Simulation summary

Q: What does r2SCAN meta-GGA give for AuC2Nb4Sn [P-6m2]?
A: The permittivity at 633 nm (ε1) is -1.8 and the permittivity at 633 nm (ε2) is 17.

Task: estimate the r2SCAN meta-GGA result for AlMg2Si [P2_1/m].
Answer: permittivity at 633 nm (ε1) 3.9 and permittivity at 633 nm (ε2) 40

Task: estimate the r2SCAN meta-GGA result for Ba2O5Zr2 [P4/mmm].
Answer: permittivity at 633 nm (ε1) 2.6 and permittivity at 633 nm (ε2) 2.3

Task: estimate the r2SCAN meta-GGA result for Cr3IrN [Pm-3m].
Answer: permittivity at 633 nm (ε1) 5.5 and permittivity at 633 nm (ε2) 24

Q: What does r2SCAN meta-GGA give for Ge2LaMgNi2 [P-3m1]?
A: The permittivity at 633 nm (ε1) is 0.65 and the permittivity at 633 nm (ε2) is 10.

Task: estimate the r2SCAN meta-GGA result for Ru2SiY2 [C2/c].
Answer: permittivity at 633 nm (ε1) 3.6 and permittivity at 633 nm (ε2) 22

Q: What does r2SCAN meta-GGA give for AlCa2Zn3 [Cm]?
A: The permittivity at 633 nm (ε1) is -11 and the permittivity at 633 nm (ε2) is 24.

Task: estimate the r2SCAN meta-GGA result for Ge2PS3Y6 [C2/m].
Answer: permittivity at 633 nm (ε1) 4.8 and permittivity at 633 nm (ε2) 9.0

Q: What does r2SCAN meta-GGA give for Ir3La2NiSb4 [P-4m2]?
A: The permittivity at 633 nm (ε1) is 2.7 and the permittivity at 633 nm (ε2) is 12.

Task: estimate the r2SCAN meta-GGA result for HoInPt2 [P6_3/mmc].
Answer: permittivity at 633 nm (ε1) -3.8 and permittivity at 633 nm (ε2) 14

Task: estimate the r2SCAN meta-GGA result for BaP2Pt [P2/m].
Answer: permittivity at 633 nm (ε1) 6.3 and permittivity at 633 nm (ε2) 18

Task: estimate the r2SCAN meta-GGA result for AuCa2CoN [P4/mmm].
Answer: permittivity at 633 nm (ε1) -0.13 and permittivity at 633 nm (ε2) 13

Task: estimate the r2SCAN meta-GGA result for AuMn3Ti4 [P4/mmm].
Answer: permittivity at 633 nm (ε1) 5.5 and permittivity at 633 nm (ε2) 23

Q: What does r2SCAN meta-GGA give for AuIrSr4 [P4/mmm]?
A: The permittivity at 633 nm (ε1) is -8.6 and the permittivity at 633 nm (ε2) is 14.

Task: estimate the r2SCAN meta-GGA result for Cu6Mg2P5 [I4/mmm].
Answer: permittivity at 633 nm (ε1) 11 and permittivity at 633 nm (ε2) 14

Task: estimate the r2SCAN meta-GGA result for Mg3Pd12Ti [P4/mmm].
Answer: permittivity at 633 nm (ε1) -7.9 and permittivity at 633 nm (ε2) 25

Task: estimate the r2SCAN meta-GGA result for La5Mg2Ru3 [I2_13].
Answer: permittivity at 633 nm (ε1) 3.5 and permittivity at 633 nm (ε2) 25

Task: estimate the r2SCAN meta-GGA result for Ca3Zn8Al [R3m].
Answer: permittivity at 633 nm (ε1) -24 and permittivity at 633 nm (ε2) 27

Q: What does r2SCAN meta-GGA give for InScZr [P6_3/mmc]?
A: The permittivity at 633 nm (ε1) is 2.5 and the permittivity at 633 nm (ε2) is 16.

Q: What does r2SCAN meta-GGA give for Ga5HfRh6 [Cmmm]?
A: The permittivity at 633 nm (ε1) is 6.6 and the permittivity at 633 nm (ε2) is 15.

Task: estimate the r2SCAN meta-GGA result for Mg2GaGe [Amm2].
Answer: permittivity at 633 nm (ε1) 21 and permittivity at 633 nm (ε2) 15

Q: What does r2SCAN meta-GGA give for YMgSn2 [I-42m]?
A: The permittivity at 633 nm (ε1) is 4.0 and the permittivity at 633 nm (ε2) is 32.

Q: What does r2SCAN meta-GGA give for Mg4RhY [Pmma]?
A: The permittivity at 633 nm (ε1) is -8.6 and the permittivity at 633 nm (ε2) is 14.

Q: What does r2SCAN meta-GGA give for FeZnZr [Imma]?
A: The permittivity at 633 nm (ε1) is -0.75 and the permittivity at 633 nm (ε2) is 20.

Q: What does r2SCAN meta-GGA give for CuGa4Pd2Sr [R-3m]?
A: The permittivity at 633 nm (ε1) is -7.4 and the permittivity at 633 nm (ε2) is 16.

Q: What does r2SCAN meta-GGA give for Ca4InO5 [I4/m]?
A: The permittivity at 633 nm (ε1) is 3.3 and the permittivity at 633 nm (ε2) is 0.07.

Q: What does r2SCAN+rVV10 give for Sr3Ir2Sb4 [C2/m]?
A: The permittivity at 633 nm (ε1) is 1.6 and the permittivity at 633 nm (ε2) is 13.

Q: What does r2SCAN+rVV10 give for NiSb4Y2 [P-4m2]?
A: The permittivity at 633 nm (ε1) is -3.7 and the permittivity at 633 nm (ε2) is 9.0.

Task: estimate the r2SCAN meta-GGA result for CuAg8Zn2 [C2/m].
Answer: permittivity at 633 nm (ε1) -18 and permittivity at 633 nm (ε2) 2.5

Q: What does r2SCAN meta-GGA give for Na2Pd3In [R-3m]?
A: The permittivity at 633 nm (ε1) is -6.9 and the permittivity at 633 nm (ε2) is 15.

Q: What does r2SCAN meta-GGA give for Cu2Sc3Zn4 [C2/m]?
A: The permittivity at 633 nm (ε1) is -7.7 and the permittivity at 633 nm (ε2) is 11.

Task: estimate the r2SCAN meta-GGA result for Ga2Pd5 [Pnma].
Answer: permittivity at 633 nm (ε1) -5.9 and permittivity at 633 nm (ε2) 23